With rev-vdW-DF2, we obtain for ScPt2Ga (I4/mmm) a density of states within about 0.2 eV of the Fermi level of 0.366 states/eV per atom and a mean Fermi velocity of 3.025 10⁵ m/s.
Calculations on ordered Hf0.5Ti2.5MoGa2 (C2/m) (+2.4% (001) biaxial strain) with PET-OMAD-S (machine-learned potential) yield an energy relative to the unstrained cell of 11.85 meV/atom and a mean in-plane stress, positive in tension of 4.783 GPa.
With HSE06, we obtain for BeCdSeTe (Pmm2) a volume of 25.3 Å³ per atom.
With rVV10, we obtain for BSeCl (Amm2) a calculated band gap of 1.78 eV.
Calculations on ordered Al0.5Ga1.5SiO5 (Pnn2) with PBEsol yield a longitudinal speed of sound in a polycrystal of 7.613 km/s, a transverse speed of sound in a polycrystal of 4.190 km/s and an elastic Debye temperature of 616.3 K.
With PBEsol, we obtain for Hf3Au (Pm-3n) (remark: without LO-TO splitting) a highest zone-center phonon frequency of 212 cm⁻¹.
With PET-OMat-S (machine-learned potential), we obtain for CaMg6In2 (P4/mmm) a formation energy of -0.12 eV per atom.
Calculations on ordered BaRhSi1.5Ge1.5 (C2) (uniaxially strained by -0.75% along [001]) with PBEsol yield a volume of 19.7 Å³ per atom.